An O atom (neighbours Ga at 1.90 Å (which has 3 O), In at 2.21 Å (6 O), In at 2.23 Å (5 O), Zn at 2.35 Å (4 O); 2.82 Å from the defect) at an O vacancy holding one H (charge 0; as H on metal; the missing O was bonded to 2 In, 1 Ga and 1 Zn; nearest metals In at 1.9 Å, In at 2.5 Å, Zn at 2.6 Å, Ga at 2.9 Å and Zn at 3.4 Å) in reduced-density amorphous InGaZnO$_{4}$ (ρ = 4.75 g cm⁻³) was studied in LAK on r²SCAN geometries (remark: a learned potential made the glass; it may ionize in a larger cell; this form is never the stable one in HSE06), where its net s spin on the atom (in its PAW sphere) equals 0.010 electrons and its net p spin on the atom (in its PAW sphere) equals 0.060 electrons.
An O atom (neighbours Ga at 1.85 Å (which has 4 O), Ga at 1.96 Å (4 O), Ga at 1.97 Å (4 O); 1.74 Å from the defect) at an O vacancy with one H 3.0 Å away (charge 0; as H on metal; the missing O was bonded to 3 Ga; the metals nearest to the vacant site are Ga at 1.6 Å, Ga at 1.8 Å, Ga at 2.2 Å, Ga at 3.5 Å and Ga at 3.5 Å) in amorphous In-Ga-O with In:Ga = 1:5 was studied in DFT-r2SCAN (remark: a learned potential made the glass; this form is never the stable one in HSE06), where its net s spin on the atom (in its PAW sphere) equals 0.011 electrons and its net p spin on the atom (in its PAW sphere) equals 0.057 electrons.
Within HSE06 on r²SCAN geometries, a Ga atom (neighbours O at 1.85, 1.87, 1.89, 1.97 and 2.12 Å; nearest metal Ga at 3.00 Å; 4.21 Å from the defect) at an O vacancy with one H 2.1 Å away (charge 0; as H on metal; the missing O was bonded to 2 Ga; the metals nearest to the vacant site are Ga at 1.2 Å, Ga at 2.2 Å, Ga at 3.2 Å, Ga at 3.5 Å and Ga at 3.5 Å) in non-crystalline Ga$_{2}$O$_{3}$ (remark: a learned potential made the glass; this form is never the stable one in HSE06) is found to have a net s spin on the atom (in its PAW sphere) of 0.001 electrons, a net p spin on the atom (in its PAW sphere) of 0.001 electrons and a net d spin on the atom (in its PAW sphere) of 0.001 electrons.